Simulation summary

Within DFT-HSE06, ordered Cs1.5K0.5Ag2TiTe4 [Amm2] (remark: doubtful: it includes the strain energy of another functional's geometry) is found to have a mixing energy relative to Cs2Ag2TiTe4 and K2Ag2TiTe4 in the P42/mcm structure of 1.412 meV/atom.
Within DFT (LDA), TiAg2KCsTe4 [Pma2] (remark: doubtful: it includes the strain energy of another functional's geometry) is found to have a mixing energy relative to Cs2Ag2TiTe4 and K2Ag2TiTe4 in the P42/mcm structure of 5.537 meV/atom.